DFT results

Task: estimate the r2SCAN, from the optical spectrum result for Ti$_{4}$CoAg (P4/mmm).
Answer: intraband plasma frequency 3.33 eV

Task: estimate the r2SCAN, from the optical spectrum result for Fe$_{8}$Ir (R$\bar{3}$).
Answer: intraband plasma frequency 4.75 eV

Task: estimate the r2SCAN+rVV10, from the optical spectrum result for In$_{3}$Se$_{2}$ (R$\bar{3}$m).
Answer: intraband plasma frequency 3.78 eV

Task: estimate the r2SCAN+rVV10, from the optical spectrum result for La$_{4}$InSb$_{2}$ (I$\bar{4}$2d).
Answer: intraband plasma frequency 1.46 eV